Calculated properties

formula; system; method; remark; theoretical intrinsic coercivity from the steepest slope of the polarization-reversal path, forward [MV/cm]; intrinsic coercive field from the maximum slope of the switching path, backward [MV/cm]
wz-AlN with a cation-site Sc concentration of 12.5%; stress-free, one quasi-random Al42Sc6N48 cell, uniform polarization reversal through the layered hexagonal structure; r2SCAN; "the same calculation in r2SCAN+rVV10 missed its lab check; real films switch at far lower fields"; 24.7; 24.5
Mg-substituted polar orthorhombic HfO2 with Mg on 3.12% of cation sites and 1.56% of the O sites vacant to compensate it; (001) film at -2% biaxial strain, one quasi-random Hf31MgO63 cell, uniform polarization reversal with oxygen crossing the cation planes, through Pbcm; r2SCAN+rVV10; "this method missed its lab check; real films switch at far lower fields"; 20.0; 20.0